{"formula": "orthorhombic CoPtGa₈", "sg": "#65", "xc": "DFT (PBEsol)", "atomic volume [A^3/atom]": 18}
{"formula": "tetragonal Al₃PAs₂", "sg": "#119", "xc": "DFT (r2SCAN)", "density ρ [g/cm3]": 3.288, "average nearest-neighbour interatomic distance [angstrom]": 2.419, "lattice constant a [angstrom]": 3.965, "lattice parameter c [angstrom]": 16.82, "avg. NN distance at the Al site (4 neighbors) [angstrom]": 2.428}